Calculated properties

According to HISS, a nanosheet of SiBiTe₃ has a calculated widest band gap in the vicinity of the Fermi level of 2.276 eV and a calculated ε(lowest unoccupied) − ε(highest occupied) of 2.276 eV.

At the r2SCAN level, S_{N} (site 3 of 3) in B₃N₂P in C222, orthorhombic (1 in 8) shows a calculated widest band gap in the vicinity of the Fermi level of 1.307 eV and a calculated ε(lowest unoccupied) − ε(highest occupied) of 0.000 eV.